Crystal, Space group, Case, Functional, Remark, Formation energy [eV per atom], experiment
CuI, -, sheet, DFT-PBEsol, -, -0.28, -
Hf1 O4 V1, "I41md, no. 109", -, DFT-PBEsol, -, -2.98, -
As2 Pd1 S6, "C2/m, no. 12", -, SevenNet-l3i5 (machine-learned potential), doubtful: it includes the strain energy of another functional's geometry, 0.01, -
H1 Na1 O4 Se1, "P21/c, no. 14", -, DFT-r2SCAN, -, -1.17, "H1 Na1 O4 Se1 (phase not stated): formation enthalpy = -822.23 kJ/mol (single crystal, 298.15 K, solution calorimetry)"
Al1 Li2 O4 Rh1, "P-3m1, no. 164", -, MACE-MPA-0 (machine-learned potential), -, -1.87, -
Au2 O3, "Fdd2, no. 43", -, DFT-PBE, doubtful, -0.10, formation enthalpy = -13 kJ/mol
Mn2AlB2 MAB phase, Cmmm, -, DFT (LDA), doubtful: it includes the strain energy of another functional's geometry, -0.51, -
ordered Al0.5Ga0.5N, "P4/mmm, no. 123", -, DFT-PBEsol, -, -0.73, -
RbKMn2F8, C2/m, -, PBE+U, -, -2.95, -
Al1 As1 In1 Sb1, "P3m1, no. 156", -, DFT-PBEsol, -, -0.15, -
Cu1 Fe1 Li2 O3, "P42/mnm, no. 136", -, PBE+U, -, -1.52, -
As2 Ba1 Pd2, "C2/m, no. 12", -, DFT-PBE, -, -0.74, -
Cd1 Cs2 Fe1 Ge6 N6, "Fm-3m, no. 225", -, DFT-PBEsol, doubtful: it includes the strain energy of another functional's geometry, 0.70, -
Nb3 S4 Se4 Ta1, "P3m1, no. 156", -, DFT-PBE, doubtful: it includes the strain energy of another functional's geometry, -0.93, -
As1 Ga2 In2 P3, "Pmm2, no. 25", -, WC, -, -0.26, -
Ba1 La1 Ni2 O6, "P4/mmm, no. 123", -, AM05, doubtful: it includes the strain energy of another functional's geometry, -1.90, -
Al1 Cl3, "Cmcm, no. 63", -, DFT-PBE, -, -1.38, Al1 Cl3 (hexagonal): formation enthalpy = -704.2 kJ/mol (298 K)
As1 In10 P8 Sb1, "Pm, no. 6", -, DFT-r2SCAN, doubtful: it includes the strain energy of another functional's geometry, -0.34, -
Ga1 N2 Sb1, "P3m1, no. 156", -, DFT-PBEsol, doubtful, 0.17, -
PbSi4C5, R3m, -, DFT-r2SCAN, doubtful: it includes the strain energy of another functional's geometry, 0.19, -
NaBrF6, R-3, -, SevenNet-l3i5 (machine-learned potential), -, -1.49, -
Sn2Ge3Si3, R3m, -, SCAN, doubtful: it includes the strain energy of another functional's geometry, 0.12, -
Hf1 S8 Sn3, "I-42m, no. 121", -, DFT-r2SCAN, -, -0.61, -
Ge2 O8 Si1 W1, "Cmm2, no. 35", -, DFT (LDA), -, -2.24, -